As measured, CuAlS2 (I-42d) has a hole mass of 1.1 m_e (single crystal, heavy holes, topmost valence band V1, from exciton translation mass 1.0-1.3, exciton reflectivity analysis). chalcopyrite CuAlS2 (I-42d) was studied in DFT-r2SCAN, where its splitting between the lowest and next conduction bands at the conduction band minimum equals 0.02 eV, its minimum splitting between the top two valence bands near the VBM equals 0.09 eV, its lowest hole effective mass in any crystal direction equals 1.14 m_e, its largest principal effective mass of holes equals 1.85 m_e, its splitting between the spin-up and spin-down valence band maxima equals 0.00 eV and its energy separation to the next band at the valence band maximum equals 0.17 eV.

beta-Sr2SiO4 (P21/c) was studied in r²SCAN+rVV10, where its splitting between the lowest and next conduction bands at the conduction band minimum equals 0.95 eV, its minimum splitting between the top two valence bands near the VBM equals 0.00 eV, its lowest hole effective mass in any crystal direction equals 2.95 m_e, its largest principal effective mass of holes equals 13.94 m_e, its splitting between the spin-up and spin-down valence band maxima equals 0.00 eV and its energy separation to the next band at the valence band maximum equals 0.08 eV.